DFT results

silicon-doped BP (F-43m) with a dopant concentration of 6.7×10²⁰ atoms/cm³ (1.56% of the boron replaced), neutral dopants arranged periodically, fixed undoped r2SCAN cell, without spin-orbit interaction by TASK on r2SCAN geometries (remark: not checked against measurements) -> rms electron–defect scattering matrix element of the dopant multiplied by supercell volume Ω, for q = 0.69 Å⁻¹ at 0.04 eV from the conduction band edge 15 eV Å³
boron-doped GaAs (F-43m) with a dopant concentration of 6.9×10²⁰ atoms/cm³ (3.12% of the gallium replaced), neutral dopants arranged periodically, fixed undoped r2SCAN cell, without spin-orbit interaction by DFT (r2SCAN) (remark: not checked against measurements) -> rms electron–defect scattering matrix element of the dopant multiplied by supercell volume Ω, for q = 0.96 Å⁻¹ at 0.42 eV from the conduction band edge 87 eV Å³